Computed values

| Formula | System | Functional | Remark | 0 K thermochemical threshold energy [eV] |
|---|---|---|---|---|
| gas-phase dissociative electron attachment e⁻ + BaMe → Ba + CH3⁻ | - | B2GP-PLYP-D3(BJ)//ωB97X-D3(BJ) | not checked against measurements | 1.78 |
| gas-phase dissociative ionization e⁻ + Zn(NMe2)2 → Zn(NMe2)⁺ + NMe2 + 2 e⁻ | - | ωB97M-V//ωB97X-D3(BJ) | not checked against measurements | 10.24 |
| the gas-phase dissociative electron attachment e⁻ + CH2CHO → CH2=C=O⁻ + H | parent molecule: vinoxy radical | B2GP-PLYP-D3(BJ)//ωB97X-D3(BJ) | not checked against measurements | 1.75 |
| the gas-phase dissociative ionization e⁻ + SiF3(NHtBu) → SiF3⁺ + NHtBu + 2 e⁻ | - | PBE0-D3(BJ)//ωB97X-D3(BJ) | not checked against measurements | 13.91 |
| dissociative electron attachment to gas-phase (SiF$_3$)$_2$O yielding F⁻ and SiF$_3$OSiF$_2$ | parent molecule: hexafluorodisiloxane | CCSD(T)//ωB97X-D3(BJ) | not checked against measurements | 3.75 |
| gas-phase dissociative ionization e⁻ + MoO2(Me-amd) → MoO(Me-amd)⁺ + O + 2 e⁻ | Me-amd: N,N'-dimethylacetamidinato | PBE0-D3(BJ)//ωB97X-D3(BJ) | not checked against measurements | 13.08 |
| the gas-phase ion-pair formation e⁻ + tBuSH → (CH3)2CSH⁺ + CH3⁻ + e⁻ | parent molecule: tert-butanethiol | r²SCAN-D4//ωB97X-D3(BJ) | not checked against measurements | 9.71 |
| electron-induced dipolar dissociation of gaseous V(O)H$_2$ into O⁻ and rearranged VH$_2$⁺ | - | r²SCAN-D4//ωB97X-D3(BJ) | not checked against measurements | 12.09 |
| gas-phase dissociative electron attachment e⁻ + SnMe2(iPr) → SnMe2 + iPr⁻ | - | PBE0-D3(BJ)//ωB97X-D3(BJ) | not checked against measurements | 1.73 |
| gas-phase dissociative ionization e⁻ + Sn(nBu)Cl3 → SnCl3 + nBu⁺ (rearranged) + 2 e⁻ | - | r²SCAN-D4//ωB97X-D3(BJ) | not checked against measurements | 9.63 |
| the gas-phase dissociative electron attachment e⁻ + Zr(NMe2)(OH) → Zr(OH) + NMe2⁻ | - | PBE0-D3(BJ)//ωB97X-D3(BJ) | not checked against measurements; a ground state's spin is unsure | 3.41 |
| e + Si(OH)$_4$ → OH + Si(OH)$_3$+ + 2e (dissociative ionization, gas phase) | - | r²SCAN-D4//ωB97X-D3(BJ) | not checked against measurements | 12.46 |
| the gas-phase dissociative ionization e⁻ + SiBr(OMe)2 → SiBr(OMe)⁺ + OCH3 + 2 e⁻ | - | ωB97M-V//ωB97X-D3(BJ) | not checked against measurements | 11.69 |
| gas-phase dissociative ionization e⁻ + LaH(NHMe)2 → La(NHMe)2⁺ (rearranged) + H + 2 e⁻ | - | r²SCAN-D4//ωB97X-D3(BJ) | not checked against measurements | 7.44 |
| OH⁻ + HfO(OH) fragmentation channel in DEA to gaseous HfO(OH)$_2$ | - | CCSD(T)//ωB97X-D3(BJ) | not checked against measurements | 3.40 |
| dissociative electron attachment to gas-phase TaHCl$_3$ yielding H⁻ and TaCl$_3$ | - | B2GP-PLYP-D3(BJ)//ωB97X-D3(BJ) | not checked against measurements; a ground state's spin is unsure | 2.27 |
| gas-phase dissociative electron attachment e⁻ + As(iPr)Cl2 → AsCl2⁻ + iPr | - | CCSD(T)//ωB97X-D3(BJ) | not checked against measurements; a ground state's spin is unsure | 0.78 |
| gas-phase dissociative ionization e⁻ + PGMEA → CH3OCH2CH(O)CH3 + CH3CO⁺ + 2 e⁻ | parent molecule: 1-methoxy-2-propyl acetate | PBE0-D3(BJ)//ωB97X-D3(BJ) | - | 11.18 |
| gas-phase electron-impact dissociative ionization BaI + e⁻ → I⁺ + Ba + 2e⁻ | - | PBE0-D3(BJ)//ωB97X-D3(BJ) | not checked against measurements; the neutral has a lower form | 13.77 |
| the gas-phase dissociative ionization e⁻ + BCl(AsH3) → BCl⁺ + AsH3 + 2 e⁻ | - | r²SCAN-D4//ωB97X-D3(BJ) | not checked against measurements; the neutral has a lower form | 9.62 |
| electron-induced dipolar dissociation of gaseous TaHF into F⁻ and TaH⁺ | - | B2GP-PLYP-D3(BJ)//ωB97X-D3(BJ) | not checked against measurements; a ground state's spin is unsure | 10.21 |
| gas-phase dissociative electron attachment e⁻ + Te(iPr) → Te⁻ + iPr | - | PBE0-D3(BJ)//ωB97X-D3(BJ) | not checked against measurements; a structure keeps a stray imaginary mode | 0.14 |
| the gas-phase dissociative electron attachment e⁻ + B(SiMe3)Cl2 → B(SiMe3)Cl⁻ + Cl | - | B2GP-PLYP-D3(BJ)//ωB97X-D3(BJ) | not checked against measurements; a ground state's spin is unsure | 4.44 |
| e + ZnF(NH$_2$) → NH$_2$ + ZnF+ + 2e (dissociative ionization, gas phase) | - | B2GP-PLYP-D3(BJ)//ωB97X-D3(BJ) | not checked against measurements | 12.91 |
| the gas-phase dissociative electron attachment e⁻ + Mo(iPrCp)2H2 → Mo(iPrCp)H2⁻ + iPrCp | - | r²SCAN-D4//ωB97X-D3(BJ) | not checked against measurements; the double hybrid and the other functionals disagree; a ground state's spin is unsure | 3.66 |
| gas-phase dissociative electron attachment e⁻ + Hf(EtCp)(NMe2)2 → Hf(EtCp)(NMe2) + NMe2⁻ | - | ωB97M-V//ωB97X-D3(BJ) | not checked against measurements; spin-contaminated | 3.44 |
| the gas-phase dissociative ionization e⁻ + CFCl2 → CFCl + Cl⁺ + 2 e⁻ | - | PBE0-D3(BJ)//ωB97X-D3(BJ) | not checked against measurements | 15.78 |
| electron-induced dipolar dissociation of gaseous TaF$_2$Cl$_3$ into F⁻ and TaFCl$_3$⁺ | - | ωB97M-V//ωB97X-D3(BJ) | not checked against measurements | 9.50 |
| dissociative electron attachment to gas-phase TaCl$_5$(C$_2$H$_4$) yielding Cl⁻ and TaCl$_4$(C$_2$H$_4$) | - | r²SCAN-D4//ωB97X-D3(BJ) | not checked against measurements | -0.09 |
| gas-phase dissociative electron attachment e⁻ + Al(vinyl)Cl2 → Al(vinyl)Cl + Cl⁻ | - | ωB97M-V//ωB97X-D3(BJ) | not checked against measurements | 1.62 |
| the gas-phase dissociative ionization e⁻ + GeBr → Ge + Br⁺ + 2 e⁻ | - | CCSD(T)//ωB97X-D3(BJ) | not checked against measurements; an atom's spin-orbit lowering may be too small | 15.09 |
| gas-phase dissociative ionization e⁻ + PH2(OMe) → PH2 + OCH3⁺ (rearranged) + 2 e⁻ | - | ωB97M-V//ωB97X-D3(BJ) | not checked against measurements | 10.55 |